Computed values

Compound; Symmetry; Theory; Remark; Formation energy [eV per atom]; observed
AsSBr; P-1; vdW-DF3-opt2; -; -0.47; -
Hf2Sb; I4/mmm; PBEsol; -; -0.45; -
TiSi2O6; P-31m; LDA; -; -3.21; -
PbSnSSe; R-3m; PBEsol; -; -0.50; -
ordered Cs0.5Rb0.5LiHgS2; Cmm2; PET-MAD-S 1.6 (machine-learned potential); -; -1.06; -
V2MoRu; Fm-3m; WC; -; -0.27; -
GaAl4N2As3; I-4m2; r2SCAN; -; -0.62; -
MgGa2; P-62m; PBEsol; -; -0.06; MgGa2 (phase not stated): formation enthalpy -34.2 kJ/mol (referred to solid Mg and solid Ga)
RuPdP; F-43m; BLYP; -; -0.33; -
ordered Hf0.5Zr1.5Zn; P4mm; rev-vdW-DF2; doubtful: it includes the strain energy of another functional's geometry; -0.18; -
In2AlP2Bi; P-3m1; MS0; -; -0.07; -
LaZnGa2; R-3m; LAK; doubtful: it includes the strain energy of another functional's geometry; -0.54; -
NaLi2PBr6; R-3; PET-OMat-S (machine-learned potential); -; -1.15; -
Ba2Mg2As2O; I4/mmm; r2SCAN; -; -1.63; -
Ta2CSe2; R-3m; r2SCAN; doubtful: it includes the strain energy of another functional's geometry; -0.92; -
TaRu; Pnma; HSE06; doubtful: it includes the strain energy of another functional's geometry; -0.40; -
ordered Cs0.5Rb0.5InO2; I-4; LDA; -; -1.68; -
ordered BaZn2Al0.5Ga0.5Sn; Amm2; BEEF-vdW; -; -0.36; -
Pd5Zn; Cmmm; PBEsol; -; -0.23; -
CuZr2N; R-3m; PET-OMat-S (machine-learned potential); -; -0.90; -
Ti3C2P; P63/mmc; PBEsol; -; -1.06; -
ordered Na2ZrSe1.5S1.5; Cm; r2SCAN; -; -1.55; -
SrPdNi4; P-6m2; r2SCAN; -; -0.05; -
Mo2PtCu; Pmm2; SevenNet-0 (machine-learned potential); -; -0.13; -
MnHfH6; R-3m; PBEsol; -; -0.10; -
Sr2CuZn; R3m; r2SCAN+D3(BJ); -; -0.11; -
Rb3AuI2; I4/mmm; r2SCAN; -; -1.31; -
Pt2CuAl; I4/mmm; PBEsol; -; -0.72; -
VPtAl2; P4/mmm; r2SCAN; -; -0.68; -
K2FBr; R-3m; LDA; doubtful: it includes the strain energy of another functional's geometry; -2.37; -
Ba2Y2O5; Ima2; r2SCAN; -; -3.36; -
LiRh2In; Fm-3m; r2SCAN; -; -0.34; -